{"compound": "free-standing (112) slab of tetragonal (P42/nmc) Hf0.5Zr0.5O2 with 8 cation layers", "system": "top and bottom each with 2 replacement(s) of one O by 2 F per 37 Å² cell, alternating atomic layers of Hf and Zr, (hkl) in the 3.6 × 3.6 × 5.2 Å setting", "method": "r²SCAN+rVV10", "remark": "not checked against measurements; the k-mesh can miss a band edge", "average bulk-based EA of the two surfaces [eV]": 4.66}
{"compound": "a free-standing (011) film of 8 cation layers cut from antipolar orthorhombic (Pbca) HfO2", "system": "indexed on a 10.0 × 5.2 × 5.0 Å cell, bare", "method": "r²SCAN+rVV10", "remark": "not checked against measurements; the k-mesh can miss a band edge", "average bulk-based EA of the two surfaces [eV]": 2.19}
{"compound": "substrate-free ZrO2 film with a thickness of 8 cation layers, cut parallel to the (011) plane of the polar Pca21 crystal", "system": "P along c, adsorption of 2 OH⁻ on the P+ surface and 2 H⁺ on the P− surface per 38 Å²", "method": "one-shot HSE06 on r²SCAN+rVV10 orbitals and geometries", "remark": "not checked against measurements; sensitive to the arrangement of H; the k-mesh can miss a band edge", "EA (bulk band edge, positive polar face) [eV]": 1.00, "electron affinity χ of the negatively poled surface, referenced to the bulk conduction band minimum [eV]": 0.44}